Calculated properties

r-TiO$_2$ (rutile phase), (100) film at +2% biaxial strain, space group Pnn2, the ideal rutile cell's axes, single domain at 0 K and fixed strain
functional: r2SCAN+rVV10 with PBEsol's Born charges and ε∞
remark: this method missed its lab check; functionals disagree on how polar it is; the cell is polar, so this may be a frozen ferroelectric's response; undoped rutile TiO2 comes out much too soft
cross-plane relative permittivity ε$_r$ from the D–E chord between ±1 MV/cm: 287
electric-field-induced polarisation normal to the film plane at 1 MV/cm: 25.37 μC/cm2
ESD (1 MV/cm, field normal to film): 12.47 J/cm³

perovskite-type BaTiO$_3$ in which tin replaces 4 of the titanium atoms in 8 formula units, one quasi-random cell, stress-free, space group Cc, pseudocubic axes a ≤ b ≤ c, single domain at 0 K and fixed strain
functional: DFT-LDA
remark: the same calculation in r2SCAN+rVV10 missed its lab check; the cell is polar, so this may be a frozen ferroelectric's response
effective k value along a over ±1 MV/cm: 34.4
a-axis polarisation induced by a field of 1 MV/cm in the less polarisable sense: 2.72 μC/cm2
energy-storage density W at E = 1 MV/cm (E ∥ a, stiffer sense): 1.34 J/cm³
electric-field-induced polarisation at 1 MV/cm along the softer of the ±a directions: 3.19 μC/cm2
stored energy density at 1 MV/cm along a (softer field polarity): 1.66 J/cm³

NaCl-type MgO with 2 Be substituted for Mg per 16 formula units, one quasi-random cell, (111) film clamped to the lattice of TiN, space group P1, pseudocubic axes a ≤ b ≤ c, single domain at 0 K and fixed strain
functional: GGA-PBEsol
remark: not checked against measurements; r2SCAN+rVV10 misses the rise in permittivity seen in real (Be,Mg)O films
cross-plane relative permittivity ε$_r$ from the D–E chord between ±1 MV/cm: 10.2
electric-field-induced polarisation normal to the film plane at 1 MV/cm: 0.81 μC/cm2
ESD (1 MV/cm, field normal to film): 0.41 J/cm³

perovskite cell of 4 SrTiO$_3$ units with co-substitution of 1 Sr by La and 1 Ti by Al, lowest-energy ordering identified, epitaxial (001) film strained biaxially by 0%, P1, axes a$_{pc}$ ≤ b$_{pc}$, single-domain state at T = 0 K, strain held fixed
functional: r2SCAN+rVV10 with PBEsol's Born charges and ε∞
remark: this method missed its lab check; for one orientation of the dopants; the cell is polar, so this may be a frozen ferroelectric's response; omits the quantum motion that keeps real SrTiO3 non-polar
cross-plane relative permittivity ε$_r$ from the D–E chord between ±1 MV/cm: 60.0
induced OOP polarization at 1 MV/cm (dielectrically stiffer sense): 5.18 μC/cm2
stored energy density U (E = 1 MV/cm, out of plane, stiffer polarity): 2.57 J/cm³

anatase TiO2 with 4 interstitial H and 1 Ti vacancy in 8 formula units, minimum-energy configuration among those examined, no residual stress, sp. gr. P1, anatase parent-cell axes (a ≤ b), monodomain at constant strain and 0 K
functional: DFT-LDA
remark: the same calculation in r2SCAN+rVV10 missed its lab check
effective k value along a over ±1 MV/cm: 41.3
a-axis polarisation induced by a field of 1 MV/cm in the less polarisable sense: 3.56 μC/cm2
energy-storage density W at E = 1 MV/cm (E ∥ a, stiffer sense): 1.77 J/cm³
electric-field-induced polarisation at 1 MV/cm along the softer of the ±a directions: 3.57 μC/cm2
stored energy density at 1 MV/cm along a (softer field polarity): 1.78 J/cm³

anatase TiO$_2$:Al,Cl (1 Al replacing Ti, 1 Cl replacing O, 8-formula-unit cell), minimum-energy configuration among those examined, no residual stress, sp. gr. P1, anatase parent-cell axes (a ≤ b), monodomain at constant strain and 0 K
functional: r2SCAN+rVV10 with PBEsol's Born charges and ε∞
remark: this method missed its lab check; the cell is polar, so this may be a frozen ferroelectric's response
large-signal ε$_r$ (E ∥ b, ±1 MV/cm): 56.4
polarisation response to a 1 MV/cm field along b, in the less polarisable sense: 4.48 μC/cm2
stored energy density U under an electric field of 1 MV/cm in the less polarizable sense along b: 2.17 J/cm³
ΔP$_b$ from 0 to 1 MV/cm (E ∥ b, softer sense): 5.33 μC/cm2
charged energy density for a b-axis field of 1 MV/cm with the dielectrically softer polarity: 2.74 J/cm³

TiO$_2$ (anatase, 8 f.u.) with Y on 1 of the Ti sites and 1 H in interstitial positions, minimum-energy configuration among those examined, no residual stress, sp. gr. P1, anatase parent-cell axes (a ≤ b), monodomain at constant strain and 0 K
functional: DFT-LDA
remark: the same calculation in r2SCAN+rVV10 missed its lab check; the cell is polar, so this may be a frozen ferroelectric's response
large-signal ε$_r$ (E ∥ b, ±1 MV/cm): 43.5
polarisation response to a 1 MV/cm field along b, in the less polarisable sense: 3.72 μC/cm2
stored energy density U under an electric field of 1 MV/cm in the less polarizable sense along b: 1.83 J/cm³
ΔP$_b$ from 0 to 1 MV/cm (E ∥ b, softer sense): 3.81 μC/cm2
charged energy density for a b-axis field of 1 MV/cm with the dielectrically softer polarity: 1.89 J/cm³

rutile-type TiO$_2$ with 2 substitutional La on the Ti sublattice and 1 vacancy on the O sublattice per 8-formula-unit cell, single-domain (001) film at 0 K, biaxial strain of +2%, lowest-energy atomic arrangement found, space group P1, ideal rutile basis with a ≤ b, constant-strain values
functional: r2SCAN+rVV10 with PBEsol's Born charges and ε∞
remark: this method missed its lab check; the rutile cell is partly reconstructed; undoped rutile TiO2 comes out much too soft
cross-plane relative permittivity ε$_r$ from the D–E chord between ±1 MV/cm: 29.4
induced OOP polarization at 1 MV/cm (dielectrically stiffer sense): 2.43 μC/cm2
stored energy density U (E = 1 MV/cm, out of plane, stiffer polarity): 1.20 J/cm³

NaCl-type MgO with 1 Be substituted for Mg per 16 formula units, (001) film at -1% biaxial strain, space group Cm, pseudocubic axes a ≤ b, single domain at 0 K and fixed strain
functional: DFT-LDA
remark: not checked against measurements; r2SCAN+rVV10 misses the rise in permittivity seen in real (Be,Mg)O films
cross-plane relative permittivity ε$_r$ from the D–E chord between ±1 MV/cm: 10.8
induced OOP polarization at 1 MV/cm (dielectrically stiffer sense): 0.87 μC/cm2
stored energy density U (E = 1 MV/cm, out of plane, stiffer polarity): 0.43 J/cm³

rutile (001) TiO$_2$/HfO$_2$ SL, 3 and 3 cation planes in turn, stress-free, space group Pm, the ideal rutile cell's axes a ≤ b, single domain at 0 K and fixed strain
functional: r2SCAN+rVV10 with PBEsol's Born charges and ε∞
remark: this method missed its lab check; functionals give different space groups; the cell is polar, so this may be a frozen ferroelectric's response; undoped rutile TiO2 comes out much too soft
out-of-plane dielectric constant between fields of ±1 MV/cm: 62.4
induced polarization P$_{ind}$ (1 MV/cm, E ⊥ layers): 5.44 μC/cm2
stored energy density U at 1 MV/cm along the stacking direction: 2.69 J/cm³

perovskite CaTiO3, (001) film at 0% biaxial strain, space group Pnma, pseudocubic axes a ≤ b, single domain at 0 K and fixed strain
functional: r2SCAN+rVV10 with PBEsol's Born charges and ε∞
remark: this method missed its lab check; r2SCAN+rVV10 overestimates undoped CaTiO3's permittivity
cross-plane relative permittivity ε$_r$ from the D–E chord between ±1 MV/cm: 189
electric-field-induced polarisation normal to the film plane at 1 MV/cm: 16.65 μC/cm2
ESD (1 MV/cm, field normal to film): 5.77 J/cm³

PbTiO$_3$ perovskite, (001) film at +1% biaxial strain, space group Amm2, pseudocubic axes a ≤ b, single domain at 0 K and fixed strain
functional: DFT-LDA
remark: the same calculation in r2SCAN+rVV10 missed its lab check; the cell is polar, so this may be a frozen ferroelectric's response
cross-plane relative permittivity ε$_r$ from the D–E chord between ±1 MV/cm: 233
electric-field-induced polarisation normal to the film plane at 1 MV/cm: 20.54 μC/cm2
ESD (1 MV/cm, field normal to film): 9.60 J/cm³

anatase TiO2 with 2 Ga for Ti and 1 Mo for Ti in 8 formula units, lowest arrangement found, stress-free, space group Cm, the ideal anatase cell's axes a ≤ b, single domain at 0 K and fixed strain
functional: r2SCAN+rVV10 with PBEsol's Born charges and ε∞
remark: this method missed its lab check
large-signal ε$_r$ (E ∥ b, ±1 MV/cm): 41.9
polarisation response to a 1 MV/cm field along b, in the less polarisable sense: 3.57 μC/cm2
stored energy density U under an electric field of 1 MV/cm in the less polarizable sense along b: 1.75 J/cm³
ΔP$_b$ from 0 to 1 MV/cm (E ∥ b, softer sense): 3.67 μC/cm2
charged energy density for a b-axis field of 1 MV/cm with the dielectrically softer polarity: 1.82 J/cm³

Y-doped, O-deficient anatase TiO$_2$ (2 Y_Ti + 1 V_O in 12 f.u.), minimum-energy configuration among those examined, no residual stress, sp. gr. P1, anatase parent-cell axes (a ≤ b), monodomain at constant strain and 0 K
functional: DFT-LDA
remark: the same calculation in r2SCAN+rVV10 missed its lab check; the cell is polar, so this may be a frozen ferroelectric's response
effective k value along a over ±1 MV/cm: 47.2
a-axis polarisation induced by a field of 1 MV/cm in the less polarisable sense: 3.58 μC/cm2
energy-storage density W at E = 1 MV/cm (E ∥ a, stiffer sense): 1.74 J/cm³
electric-field-induced polarisation at 1 MV/cm along the softer of the ±a directions: 4.61 μC/cm2
stored energy density at 1 MV/cm along a (softer field polarity): 2.42 J/cm³

rutile TiO2, (111) film strained 50% of the way to the lattice of SnO2, space group Cc, the ideal rutile cell's axes a ≤ b, single domain at 0 K and fixed strain
functional: r2SCAN+rVV10 with PBEsol's Born charges and ε∞
remark: this method missed its lab check; the cell is polar, so this may be a frozen ferroelectric's response; undoped rutile TiO2 comes out much too soft
cross-plane relative permittivity ε$_r$ from the D–E chord between ±1 MV/cm: 246
induced OOP polarization at 1 MV/cm (dielectrically stiffer sense): 18.04 μC/cm2
stored energy density U (E = 1 MV/cm, out of plane, stiffer polarity): 8.18 J/cm³

anatase TiO2 with 1 Sn for Ti in 8 formula units, (001) film at -2% biaxial strain, space group P-42m, the ideal anatase cell's axes a ≤ b, single domain at 0 K and fixed strain
functional: r2SCAN+rVV10 with PBEsol's Born charges and ε∞
remark: this method missed its lab check; its symmetry isn't settled
cross-plane relative permittivity ε$_r$ from the D–E chord between ±1 MV/cm: 23.0
electric-field-induced polarisation normal to the film plane at 1 MV/cm: 1.95 μC/cm2
ESD (1 MV/cm, field normal to film): 0.98 J/cm³